Calculations on YInBi in I4/mmm with r²SCAN+rVV10 yield an occupied Bi 6s band centre relative to E_F of -11.04 eV, a Bi 6p electron count per atom (filled states) of 3.5 and an occupied Bi 6p band centre relative to E_F of -2.42 eV.
Calculations on Y8As3TeSe4 in R-3m with r²SCAN+rVV10 yield an occupied Te 5s band centre relative to E_F of -12.93 eV, a Te 5p electron count per atom (filled states) of 4.5, an occupied Te 5p band centre relative to E_F of -4.52 eV, a Se 4p electron count per atom (filled states) of 4.6 and an occupied Se 4p band centre relative to E_F of -4.98 eV.
With r2SCAN, we obtain for Pu2PdCsS4 in #63 an occupied Pu 5f band centre relative to E_F of -0.98 eV, a S 3p electron count per atom (filled states) of 4.6 and an occupied S 3p band centre relative to E_F of -3.25 eV.
With r2SCAN, we obtain for Y8GeAs3Se4 in #166 an occupied As 4s band centre relative to E_F of -11.43 eV, an As 4p electron count per atom (filled states) of 4.0, an occupied As 4p band centre relative to E_F of -3.29 eV, a Se 4p electron count per atom (filled states) of 4.7 and an occupied Se 4p band centre relative to E_F of -4.82 eV.
With r²SCAN+rVV10, we obtain for VSnS3 in #62 an occupied S 3p band centre relative to E_F of -3.13 eV.
Calculations on La7PS5 in #63 with r²SCAN+rVV10 yield an occupied S 3p band centre relative to E_F of -4.60 eV.
With r²SCAN+rVV10, we obtain for ZnEuFrTe3 in #63 an occupied Te 5s band centre relative to E_F of -10.24 eV, a Te 5p electron count per atom (filled states) of 4.7 and an occupied Te 5p band centre relative to E_F of -1.50 eV.
With r²SCAN+rVV10, we obtain for TiPr3Sb5 in #193 an occupied Sb 5p band centre relative to E_F of -2.64 eV.